r2SCAN gives substitutional Mg on the Si site at the interstitial-type Frank partial dislocation in silicon [Fd-3m] (Burgers vector 1/3⟨111⟩, line along ⟨110⟩, fault plane (111), core structure: 5/7 ring, with every atom fourfold, one defect per 15.4 Å of line) (remark: not checked against measurements) a transition level above the bulk valence band (+1/0, in the bulk) of 0.08 eV, a transition level above the bulk valence band (0/-1, in the bulk) of 0.28 eV and a transition level above the bulk valence band (-1/-2, in the bulk) of 0.60 eV.
HSE06 on r2SCAN geometries gives gallium on the arsenic sublattice at the As-core 30° Shockley partial dislocation in gallium arsenide [F-43m] (Burgers vector 1/6⟨112⟩, line along ⟨110⟩, glide plane (111), core structure: glide set, with its core atoms paired along the line, one defect per 16.0 Å of line) (remark: not checked against measurements; includes the potential of a charged line, which depends on the cell) a transition level above the bulk valence band (0/-1, at the core) of 0.46 eV and a transition level above the bulk valence band (-1/-2, at the core) of 0.72 eV.
r2SCAN gives V substituting for Si at the 90° Si-core basal Shockley partial in silicon carbide [P6₃mc] (4H polytype, Burgers vector 1/3⟨1-100⟩, line along ⟨11-20⟩, glide plane (0001), core structure: glide set, with the double-period reconstruction, one defect per 12.3 Å of line) (remark: not checked against measurements) a transition level above the bulk valence band (+1/0, at the core) of 0.61 eV, a transition level above the bulk valence band (0/-1, at the core) of 1.59 eV, a transition level above the bulk valence band (+1/0, in the bulk) of 0.98 eV and a transition level above the bulk valence band (0/-1, in the bulk) of 1.76 eV.